Formula & System & Functional & Remark & Projected weight of the lowest-energy conduction band state on layer 5 from the bottom [%] & Projected weight of the lowest-energy conduction band state on layer 6 from the bottom [%] \\
\hline
6-layer stack of H-MoTe2 in AbA BcB AbA BcB AbA BcB stacking & stacking listed bottom to top, anions in uppercase & rev-vdW-DF2 with spin-orbit coupling & not checked against measurements & 20 & 6 \\
a 6-layer stack of WSe2 in AbA BcB AbA BcB AbA BcB stacking & sites lettered from the bottom, anions in capitals & rev-vdW-DF2 with spin-orbit coupling & not checked against measurements & 21 & 6 \\
6-layer stack of BN in Ab Bc Ca Ab Bc Ca stacking & stacking listed bottom to top, anions in uppercase & HSE06 on r2SCAN+rVV10 geometries & not checked against measurements & 37 & 26 \\